Computed values

r2SCAN+rVV10 predicts that a vacuum-separated ZrO₂ (011) slab containing 7 cation planes and constructed from the non-centrosymmetric orthorhombic structure (space group Pca2_1) (polar axis along c, clean surfaces) (remark: not checked against measurements; it may have no barrier to the lower form; only metastable) has an effective CN in cation plane 1, counted from the surface toward which the polarization points of 5.3, an effective CN in cation plane 2, counted from the surface toward which the polarization points of 6.7, an effective CN in cation plane 3, counted from the surface toward which the polarization points of 6.2, an effective CN in cation plane 4, counted from the surface toward which the polarization points of 6.4, an effective CN in cation plane 5, counted from the surface toward which the polarization points of 6.5 and an effective CN in cation plane 6, counted from the surface toward which the polarization points of 6.2.
r2SCAN+rVV10 predicts that a free-standing (110) slab of monoclinic (P21/c) Hf₀.₅Zr₀.₅O₂ with 6 cation layers (Hf planes alternating with Zr planes, no capping or adsorbates) (remark: not checked against measurements) has an effective coordination number (ECoN) of cation layer 1, counted from the surface (average of the two surfaces) of 5.3, an effective coordination number (ECoN) of cation layer 2, counted from the surface (average of the two surfaces) of 6.5 and an effective coordination number (ECoN) of cation layer 3, counted from the surface (average of the two surfaces) of 6.7.
r2SCAN+rVV10 predicts that a vacuum-separated HfO₂ (111) slab containing 5 cation planes and constructed from the non-centrosymmetric orthorhombic structure (space group Pca2_1) (polarization along c, HF adsorbed on both sides, 4 per side per 45 Å² surface cell) (remark: not checked against measurements) has an effective CN in cation plane 1, counted from the surface toward which the polarization points of 6.6, an effective CN in cation plane 2, counted from the surface toward which the polarization points of 6.7, an effective CN in cation plane 3, counted from the surface toward which the polarization points of 6.7, an effective CN in cation plane 4, counted from the surface toward which the polarization points of 6.6 and an effective CN in cation plane 5, counted from the surface toward which the polarization points of 6.6.